Calculated properties

Compound  Symmetry  Method  Result
LiGaSiO4  I-4  HSE06 hybrid DFT  calculated direct band gap 6.77 eV; ρ_calc 3.35 g/cm³; decomposition energy ΔEd (compound minus competing phases) 38 meV atom⁻¹
Li3NbS4  I-42m  HSE06 hybrid DFT  calculated direct band gap 3.58 eV
tetragonal AcZnPO  P4/nmm  HSE06 hybrid DFT  calculated direct band gap 1.25 eV
rhombohedral LiRhS2  R-3m  HSE06 hybrid DFT  calculated direct band gap 2.23 eV
rhombohedral PtSnF6  R-3  r²SCAN+rVV10  calculated direct band gap 1.96 eV
rhombohedral Mg2OsH6  R-3  HSE06 hybrid DFT  calculated direct band gap 4.68 eV
tetragonal MgAs2O4  P42/mbc  HSE06 hybrid DFT  calculated direct band gap 4.17 eV; ρ_calc 4.00 g/cm³
rhombohedral PbNi3O6  R3  r²SCAN+U  calculated direct band gap 0.83 eV; calculated electronic band gap Eg with SOC included 0.70 eV